Calculated properties

Ca2VO3 (P-3m1), gap: HSE06, wavelength: 589, thickness: 500 by r2SCAN+U with independent particles and HSE06's gap => absorption coefficient at 589 nm 0.00 per μm, photovoltaic efficiency limit for an absorber thickness of 500 nm 1.8 %, ion-clamped dielectric constant within the independent-particle approximation (IPA) 4.10, Abbe's number 19.6
C7H2N2S2F3 (P-1), gap: HSE06, wavelength: 589, thickness: 500 by r2SCAN with independent particles and HSE06's gap => absorption coefficient at 589 nm 0.31 per μm, photovoltaic efficiency limit for an absorber thickness of 500 nm 14.3 %, ion-clamped dielectric constant within the independent-particle approximation (IPA) 4.27
orthorhombic perovskite ScVO3, gap: own, wavelength: 589, thickness: 500 by r2SCAN+U+rVV10 with independent particles and r2SCAN+U+rVV10's gap => absorption coefficient at 589 nm 1.70 per μm, photovoltaic efficiency limit for an absorber thickness of 500 nm 28.6 %, ion-clamped dielectric constant within the independent-particle approximation (IPA) 6.35